DFT results

Formula & Symmetry & Case & Functional & Remark & Result \\
\hline
Ca2GaAl & Cmcm & In substituting for Al, 1 in 8 & DFT-HSE06 & - & mean density of states in a window of roughly ±0.4 eV centred on E_F 0.464 states/eV per atom \\
Cu4RuNb & F-43m & Pd dopant on a Ru site (Pd(Ru)), 25% Pd & r2SCAN+rVV10 & - & mean density of states in a window of roughly ±0.4 eV centred on E_F 0.483 states/eV per atom \\
Cu2PdPt8 & P-1 & neutral Pd-on-Cu antisite defect (Pd(Cu)), 33-atom cell & DFT-PBEsol & - & mean density of states in a window of roughly ±0.4 eV centred on E_F 1.213 states/eV per atom \\
BaCaMg & C2/m & - & r2SCAN+D3(BJ)+SOC & - & mean density of states in a window of roughly ±0.4 eV centred on E_F 1.171 states/eV per atom \\
Hf2TiMoN2 & Amm2 & O substituting for N (next to 4 Hf, 1 Mo and 1 Ti), 1 in 8 & DFT-PBEsol & - & mean density of states in a window of roughly ±0.4 eV centred on E_F 0.565 states/eV per atom \\
Zr5Sb3S & P-31m & neutral Sb vacancy (V(Sb)), 54-atom cell & DFT-r2SCAN & - & mean density of states in a window of roughly ±0.4 eV centred on E_F 0.561 states/eV per atom \\
CuPd6Nb & P4/mmm & neutral Nb vacancy (V(Nb)), 32-atom cell & DFT (LDA) & - & mean density of states in a window of roughly ±0.4 eV centred on E_F 0.962 states/eV per atom \\
InGaP2 & P4/mmm & - & WC+SOC & - & mean density of states in a window of roughly ±0.4 eV centred on E_F 0.470 states/eV per atom \\
Pt2Si & P31m & Sc dopant on a Pt site (Sc(Pt)) (11-fold site), 1 in 18 & DFT-PBEsol & - & mean density of states in a window of roughly ±0.4 eV centred on E_F 0.217 states/eV per atom \\
Ti10Si7 & P-31m & neutral interstitial Si (Si(i)), 34-atom cell & DFT-r2SCAN & - & mean density of states in a window of roughly ±0.4 eV centred on E_F 0.615 states/eV per atom \\
Ag4Pt3 & R3 & - & DFT-HSE06 & - & mean density of states in a window of roughly ±0.4 eV centred on E_F 0.411 states/eV per atom \\
Al3CuIr4 & Fmmm & - & HISS & doubtful & mean density of states in a window of roughly ±0.4 eV centred on E_F 0.200 states/eV per atom \\
AlZnSrBa & R3m & - & HISS & - & mean density of states in a window of roughly ±0.4 eV centred on E_F 0.761 states/eV per atom \\
Ni2Rh5 & I4/mmm & neutral Ni-on-Rh antisite defect (Ni(Rh)) (site 3 of 3), 35-atom cell & DFT-PBEsol & - & mean density of states in a window of roughly ±0.4 eV centred on E_F 1.582 states/eV per atom; near-E_F spin polarization -9.83 %; total spin magnetic moment of the cell 6.059 μB; largest atomic spin magnetic moment 0.456 μB \\
BaCu2GaSe4 & I-42m & neutral Ga-on-Se antisite, 32-atom cell & DFT-r2SCAN & - & mean density of states in a window of roughly ±0.4 eV centred on E_F 0.285 states/eV per atom \\
ordered Ba2.5Sr0.5Mg2 & P4/mmm & Sn dopant on a Mg site (Sn(Mg)) (site 1 of 2), 1 in 16 & HSEsol & - & mean density of states in a window of roughly ±0.4 eV centred on E_F 0.842 states/eV per atom \\
CsF2 & I4/mmm & - & DFT-PBEsol & - & mean density of states in a window of roughly ±0.4 eV centred on E_F 0.476 states/eV per atom; Hill shear modulus 14.55 GPa; Hill-averaged Young's modulus 36.12 GPa; elastic modulus C11 30.13 GPa; elastic modulus C12 15.30 GPa; elastic modulus C13 3.93 GPa \\
Al3Ir & P6_3/mmc & Co dopant on an Ir site (Co(Ir)), 12.5% Co & HISS & - & mean density of states in a window of roughly ±0.4 eV centred on E_F 0.157 states/eV per atom \\
Sn9Cu10Cd2Au3La6 & C2 & close pair & DFT-PBEsol & - & mean density of states in a window of roughly ±0.4 eV centred on E_F 0.440 states/eV per atom \\
hexagonal Pd2Ge & P-62m & Pb substituting for Pd (11-fold site), 5.56% Pb & DFT (LDA) & - & mean density of states in a window of roughly ±0.4 eV centred on E_F 0.261 states/eV per atom \\
Ir3NiSi2 & P-4m2 & neutral Ir vacancy (site 3 of 3), 24-atom cell & DFT-r2SCAN & - & mean density of states in a window of roughly ±0.4 eV centred on E_F 0.567 states/eV per atom \\
RuMgO4 & Pnc2 & neutral Ru-on-Mg antisite defect (Ru(Mg)), 24-atom cell & DFT-r2SCAN & - & mean density of states in a window of roughly ±0.4 eV centred on E_F 0.628 states/eV per atom \\
RhLa & P2_1/m & - & optB88-vdW & - & mean density of states in a window of roughly ±0.4 eV centred on E_F 0.505 states/eV per atom \\
Y6PSe3S2 & C2/m & neutral Se-on-S antisite defect (Se(S)), 36-atom cell & DFT-r2SCAN & - & mean density of states in a window of roughly ±0.4 eV centred on E_F 0.370 states/eV per atom \\